Compound	Symmetry	Case	Functional	Average displacement of first-nearest-neighbor atoms away from the defect site [angstrom]	Maximum atomic displacement in the host lattice [angstrom]
ZrCoBi	F-43m	neutral Bi-on-Co antisite, supercell size: 24 atoms	r2SCAN	0.306	0.309
Mg4SnGeSi2N8	P1	neutral Ge-on-Si antisite (site 1 of 2), supercell size: 32 atoms	PBEsol	0.097	0.110
2H-tungsten diselenide	-	neutral missing Se atom, supercell size: 24 atoms	PBE+D3(BJ)	-0.078	0.096
KBBF (KBe2BO3F2)	-	neutral missing B atom, supercell size: 36 atoms	PBE	0.103	0.103
ordered ZnTe0.25Se0.75	P-43m	neutral missing Zn atom, supercell size: 32 atoms	PBE	-0.120	0.284
NbN	I41md	neutral Nb vacancy, 36-atom cell	PBE	0.113	0.118
TaNbSSe3	P3m1	neutral missing S atom, supercell size: 24 atoms	PBE+D3(BJ)	0.191	0.381
tetragonal cesium bifluoride	-	neutral missing H atom, supercell size: 32 atoms	PBEsol	-0.162	0.162
calcium sulfide	I4/mmm	neutral missing Ca atom, -1.5% biaxial strain in the (001) plane, 32-atom supercell	PBE	0.068	0.100
SnGe3SSe3	R3m	neutral missing Ge atom (next to 3 S and 3 Se), supercell size: 32 atoms	r2SCAN	0.048	0.529
Cs6AuCuO2	P-6m2	neutral missing O atom, supercell size: 30 atoms	PBEsol	0.341	0.375
MgZn5O6	P31m	neutral missing O atom (site 2 of 3), supercell size: 36 atoms	PBE	-0.186	0.214
ordered W0.5Mo0.5Se2	P-3m1	neutral missing Mo atom, supercell size: 36 atoms	rev-vdW-DF2	-0.015	0.025
δ-TiCu	P4/mmm	neutral Ti vacancy, 32-atom cell	r2SCAN	-0.051	0.209
orthorhombic lithium magnesium nitride	-	neutral missing Li atom, supercell size: 24 atoms	PBEsol	-0.082	0.430
K2Mg3Ga3	R3m	neutral Mg-on-Ga antisite (next to 4 Ga and 4 K), supercell size: 32 atoms	PBEsol	0.033	0.076
Hf2ZrSnO8	Fmm2	neutral Zr-on-Hf antisite, 24-atom cell	r2SCAN	0.021	0.022
ordered Sn0.125Si0.875	Pm	neutral missing Si atom (site 2 of 7), (001) biaxial strain ε = -1% (a {10-10} plane of the underlying hexagonal structure), 32 atoms per cell	PBEsol	-0.564	2.013
FeSiAs	F-43m	neutral Si vacancy, 24-atom cell	PBEsol	0.049	0.049
ordered In0.25Al0.75N	P3m1	neutral missing Al atom (site 5 of 6), supercell size: 48 atoms	PBEsol	0.293	0.317
AlSnN2H	P-6m2	neutral missing H atom, supercell size: 30 atoms	PBEsol	0.150	0.150
SrAl4	I4/mmm	neutral Al vacancy (5-fold site), 45-atom cell	r2SCAN	-0.151	0.160
lithium fluoride	-	neutral missing F atom, supercell size: 32 atoms	PBE	0.037	0.037
Ga2CO	P3m1	neutral missing O atom, supercell size: 36 atoms	PBE	-0.088	0.121